r2SCAN with HSE06's shift gives amorphous As21S79 (remark: a learned potential made the glass; this method failed a lab check: Tauc gap, between like materials) a computed Tauc gap of 2.30 eV. r2SCAN with HSE06's shift gives HfO2-TiO2-Ta2O5 glass (molar ratio 57.1:37:5.8) (remark: a learned potential made the glass) a computed Tauc gap of 4.27 eV and an optical constant n at 633 nm of 2.210. r2SCAN with HSE06's shift gives amorphous Si61Ca34Al5 oxynitride with 31% N (remark: a learned potential made the glass) a computed Tauc gap of 5.32 eV and an optical constant n at 633 nm of 1.749. r2SCAN with HSE06's shift predicts that amorphous Ge47Sb19Se34 (remark: a learned potential made the glass; this method failed a lab check: Tauc gap, between like materials) has a computed Tauc gap of 0.480 eV. r2SCAN with HSE06's shift predicts that HfO2/ZrO2/Ta2O5-doped TiO2 glass (8.4 mol% HfO2, 7.3 mol% ZrO2 and 4.7 mol% Ta2O5) (remark: a learned potential made the glass) has a computed Tauc gap of 4.11 eV and an optical constant n at 633 nm of 2.325. r2SCAN with HSE06's shift predicts that Si0.63B0.24Y0.13O0.51N0.87 glass (remark: a learned potential made the glass) has a computed Tauc gap of 4.56 eV and an optical constant n at 633 nm of 1.899. r2SCAN with HSE06's shift predicts that amorphous Ta50Al33Ba17 oxide (remark: a learned potential made the glass) has a computed Tauc gap of 5.01 eV and an optical constant n at 633 nm of 1.899. r2SCAN with HSE06's shift gives SiO2-CaO glass (molar ratio 51:49) (remark: a learned potential made the glass) a computed Tauc gap of 6.29 eV and an optical constant n at 633 nm of 1.644. r2SCAN with HSE06's shift gives Te56Se24Ge11Sb9 glass (remark: a learned potential made the glass; this method failed a lab check: Tauc gap, between like materials) a computed Tauc gap of 0.733 eV. r2SCAN with HSE06's shift predicts that ZrO2-TiO2-Al2O3-HfO2 glass (molar ratio 72.3:13.8:6.4:7.4) (remark: a learned potential made the glass) has a computed Tauc gap of 4.43 eV and an optical constant n at 633 nm of 2.181. r2SCAN with HSE06's shift predicts that amorphous Al38Hf35Ba27 oxide (remark: a learned potential made the glass) has a computed Tauc gap of 5.54 eV and an optical constant n at 633 nm of 1.841. r2SCAN with HSE06's shift gives Te47Ge33Se20 glass (remark: a learned potential made the glass; this method failed a lab check: Tauc gap, between like materials) a computed Tauc gap of 0.821 eV.